First-principles data

crystal; space group; theory; refractive index at 589 nm (nearly perpendicular to the ab plane); refractive index at 589 nm (at 9° from a); refractive index at 589 nm (along b)
monoclinic Ag2HgGeTe3Se; No. 8; r²SCAN+rVV10 shifted to the HSE06 gap; 3.22; 3.09; 3.58